SrAgGa6 (P4/mmm), (101) surface, ending in Ga over 2 Ga; r²SCAN; E_vac − EF: 4.36 eV
YCo12B6 (R-3m), (02-21) slab, outermost layer 2 Co, subsurface Co2B; r²SCAN; E_vac − EF: 4.81 eV
L12 TiCo3 (Pm-3m), (110) slab, outermost layer a half layer of Co, subsurface TiCo; r²SCAN; E_vac − EF: 4.44 eV
Y8CoIn3 (P63mc), (0001) slab, outermost layer 3 Y, subsurface Y; r²SCAN; E_vac − EF: 3.04 eV
Ba6Pd2Ag (P-31m), (0001) slab, outermost layer a half layer of Ag, subsurface 3 Ba; r²SCAN; E_vac − EF: 2.71 eV
Ca3Pd7Si4 (C2/m), (010) slab, outermost layer Ca3Pd7Si4, subsurface Ca3Pd7Si4; r²SCAN; E_vac − EF: 3.72 eV
MoP4 (C2/c), (110) surface, ending in half a plane of P over P; r²SCAN; E_vac − EF: 5.24 eV
Sc3AsSe2 (Immm), (011) slab, outermost layer Se, subsurface Sc and Se; r²SCAN; E_vac − EF: 4.31 eV
Sc6PS5 (C2/m), (131) surface, ending in Sc6PS5 over Sc6PS5; r²SCAN; E_vac − EF: 2.79 eV
Ba2Sc2Bi2S (I4/mmm), (103) slab, outermost layer Bi, subsurface Ba2Sc; r2SCAN+rVV10; E_vac − EF: 3.22 eV
YScSb (P4/nmm), (101) surface, ending in Sc over Sb; r²SCAN; E_vac − EF: 3.06 eV
ordered Ba0.5Sr0.5Ag (Amm2), (001) slab, outermost layer Ba, subsurface Ag; r²SCAN; E_vac − EF: 2.16 eV